1. NbFeBe (Imma): PBEsol atomic volume 12 Å3/atom
2. tetragonal Nb$_{3}$Si$_{2}$(211) (P4/mbm): r2SCAN r2SCAN E$_{ads}$(H$_{2}$O, molecular) -1.18 eV
3. monoclinic KLa$_{4}$Se$_{5}$ (C2/m): r2SCAN atomic volume 29 Å3/atom
4. monoclinic Pr$_{6}$P$_{5}$ (C2/m): r2SCAN+rVV10 D$_{calc}$ 5.35 g/cm³, energy above the lowest-energy combination of other phases -8 meV per atom, DOS at the Fermi level 0.43 per eV per atom
5. orthorhombic IrCuB(210) (Fdd2): r2SCAN surface energy σ 2.0 J/m²
6. monoclinic Ba$_{3}$Fe$_{10}$SnO$_{20}$ (C2/m): HSE06 computed minimum direct energy gap 3.80 eV
7. trirutile-type nickel tantalate(111): r2SCAN+U surface energy σ 1.4 J/m²
8. La2Rh4In3 (Cmce), (111) surface: r2SCAN workfunction 3.2 eV